Computed values

compound & space group & case & method & remark & surface energy [J m-2] \\
\hline
RbPb$_{26}$Se$_{26}$F & No. 8 & (0 0 1) slab & r2SCAN & - & 0.21 \\
Li$_{2}$Ga$_{2}$GeS$_{6}$ & No. 43 & (1 0 0) slab & r2SCAN & - & 0.45 \\
Fe5Al8 & I-43m & (100) surface & r2SCAN & - & 1.64 \\
Bi$_{2}$S & No. 10 & (0 0 1) slab & r2SCAN+rVV10 & - & 0.22 \\
FeCo2Si3 & P212121 & (201) surface & r2SCAN & - & 2.09 \\
cubic Ni$_{4}$N & - & (1 1 1) slab & RPBE & - & 1.44 \\
pyrochlore Ca$_{2}$Ru$_{2}$O$_{7}$ & - & (1 1 1) slab & r2SCAN+rVV10 & may be polar & 1.41 \\
Ca8Cd7As6Se6 & Pm & (10-2) surface & r2SCAN+rVV10 & - & 0.55 \\
Cs$_{2}$La$_{2}$S$_{3}$ & No. 164 & (0001) slab & r2SCAN+rVV10 & - & 0.19 \\
In$_{7}$Ga$_{16}$SbN$_{24}$ & No. 6 & (1 0 -1) slab & r2SCAN & - & 1.42 \\
Cu$_{2}$BeSiTe$_{4}$ & No. 82 & (1 0 2) slab & r2SCAN+rVV10 & may be polar & 0.61 \\
Mg$_{2}$Ni$_{2}$Al & No. 139 & (0 0 1) slab, nonmagnetic calculation & r2SCAN & - & 0.76 \\
Rb4K4Hg3CdTe4 & P4mm & (201) surface & r2SCAN+rVV10 & - & 0.35 \\
Sc$_{6}$V$_{7}$W$_{2}$N$_{5}$ & No. 129 & (0 0 1) slab & r2SCAN & - & 1.14 \\
Na2ZnF4 & Fd-3m & (310) surface & r2SCAN & - & 0.54 \\
SrCo$_{2}$F$_{6}$ & No. 162 & (2-1-12) slab & r2SCAN & - & 0.57 \\
AgCu$_{2}$TaTe$_{4}$ & No. 111 & (1 0 2) slab & r2SCAN & - & 0.48 \\
Gd4Cu2O & I4/mmm & (103) surface & r2SCAN & - & 1.07 \\
Ba$_{4}$Ga$_{2}$O$_{7}$ & No. 14 & (1 0 0) slab & r2SCAN & - & 0.57 \\
fluorite-type PtGa$_{2}$ & - & (1 1 1) slab & r2SCAN & - & 0.96 \\
PbBi & No. 63 & (0 1 0) slab & optB86b-vdW & - & 0.36 \\
ordered Cd$_{0.5}$Zn$_{0.5}$O & No. 122 & (1 0 2) slab & r2SCAN & - & 1.01 \\
Ni$_{4}$CoTe$_{8}$ & No. 164 & (02-21) slab, nonmagnetic calculation & r2SCAN & - & 0.41 \\
MgCoGa$_{4}$ & No. 51 & (0 1 2) slab, nonmagnetic calculation & r2SCAN+rVV10 & - & 1.22 \\